{"formula": "bare monoclinic HfO2(-111)", "case": "surface Hf atom (bonded to 6 O, and to O of the adsorbate; 1.4 Å below the adsorbate-free surface's top heavy atom; one of 2 alike) beside reacted acetic acid (split into C2H3O2 (on Hf) and H (on O)), coverage 0.76 per nm²", "xc": "PBEsol ΔSCF on r²SCAN+rVV10 geometries", "remark": "its lab check passed, but had no case like this; other products may be lower; less sure for a transition metal in a compound", "core-level Hf 4f7/2 binding-energy shift (relative to the substrate's own line) [eV]": -0.02}